When β-Ga2O3 (space group C2/m) doped with 6.3×10²⁰ cm⁻³ Pb substituting for 1.67% of the Ga (periodic array of neutral dopants, site beside 6 O, at the undoped r2SCAN lattice, site symmetry m) is calculated with r2SCAN (remark: not checked against measurements; another form is close in energy, and other methods may prefer it), the mean nearest-neighbour distance of lead is 2.269 Å, the shortest nearest-neighbour bond length at the lead atom is 2.193 Å, the longest Pb nearest-neighbor bond length is 2.349 Å, the displacement Δr of Pb relative to the host lattice site is 0.19 Å, the spin magnetic moment per dopant atom is 1 μ_B and the average first-shell distance around the replaced atom in the undoped lattice is 1.998 Å.